Simulation summary

HgZnF₄ [I4₁/amd, no. 141] was studied in SevenNet-0 (machine-learned potential), where its lowest Γ-point phonon frequency excluding acoustic modes (imaginary reported as negative) equals -174.0 cm⁻¹.